First-principles data

Within r2SCAN, monoclinic HgCd3Nb4O14 [C2, No. 5] is found to have a formation energy of -2.27 eV atom⁻¹.

Within HSE06+D3, triclinic CdCl2·H2O [P-1, No. 2] is found to have a formation energy of -1.16 eV atom⁻¹. In experiments on CdCl2(H2O) (Pnma), the formation enthalpy is -688.4 kJ/mol, or -1.189 eV/atom (298 K).

Th2As2S [Pnma] was studied in r2SCAN+rVV10, where its formation energy equals -1.69 eV atom⁻¹.

tetragonal ScTi2W2NiCu3 [I4mm, No. 107] was studied in r2SCAN, where its formation energy equals -0.17 eV atom⁻¹.

Within r2SCAN+U, La4Co3AlO12 [R-3c] is found to have a formation energy of -2.84 eV atom⁻¹.

Within r2SCAN+rVV10, orthorhombic Ba2CBi [Pbam, No. 55] is found to have a formation energy of -0.71 eV atom⁻¹.

Within r2SCAN, cubic MgZn2Ge6As8 [P4332, No. 212] is found to have a formation energy of -0.18 eV atom⁻¹.

GeSeS [P21/c] was studied in r2SCAN+rVV10, where its formation energy equals -0.34 eV atom⁻¹.

Within r2SCAN, monoclinic InAlI3 [P21/c, No. 14] is found to have a formation energy of -0.64 eV atom⁻¹.

Within r2SCAN, ScHf2ZrC2N2 [P21/m] is found to have a formation energy of -1.60 eV atom⁻¹.

Within r2SCAN, hexagonal quicklime [P63/mmc, No. 194] is found to have a formation energy of -3.12 eV atom⁻¹. Experiment gives CaO (rock-salt, Fm-3m) a formation enthalpy of -634.3 kJ/mol, or -3.287 eV/atom (298 K).

Pd4Cu3Hg8 [I4/mmm] was studied in r2SCAN, where its formation energy equals -0.02 eV atom⁻¹.

Within r2SCAN, orthorhombic PrPd3Be2 [Pnma, No. 62] is found to have a formation energy of -0.56 eV atom⁻¹.

Within r2SCAN, triclinic Zr2Ti3N6 [P-1, No. 2] is found to have a formation energy of -1.74 eV atom⁻¹.

hexagonal HfGe [P63/mmc, No. 194] was studied in r2SCAN, where its formation energy equals -0.64 eV atom⁻¹.

rhombohedral bismuth monoselenide [R3m, No. 160] was studied in r2SCAN+D4, where its formation energy equals -0.31 eV atom⁻¹. Measurements on BiSe (P-3m1) find a formation enthalpy of -46.1 kJ/mol (298.15 K).

Within r2SCAN, monoclinic Bi2Te3O12 [C2/c, No. 15] is found to have a formation energy of -1.12 eV atom⁻¹.

Within r2SCAN+rVV10, Rh4SnBi [Pmn21] is found to have a formation energy of -0.19 eV atom⁻¹.

Ni8Nb15MoO48 [P1] was studied in r2SCAN+U, where its formation energy equals -2.60 eV atom⁻¹.

VMoC2 [P63/mmc] was studied in r2SCAN, where its formation energy equals -0.22 eV atom⁻¹.

Within r2SCAN+U, NaFeAs2O7 [C2] is found to have a formation energy of -1.65 eV atom⁻¹.

orthorhombic Ti5Nb3SnO [C2221, No. 20] was studied in PBEsol, where its formation energy equals -0.65 eV atom⁻¹.

Within r2SCAN, Zr2CdC [P63/mmc] is found to have a formation energy of -0.63 eV atom⁻¹.

monoclinic Zr4VN [C2/c, No. 15] was studied in r2SCAN, where its formation energy equals -0.57 eV atom⁻¹.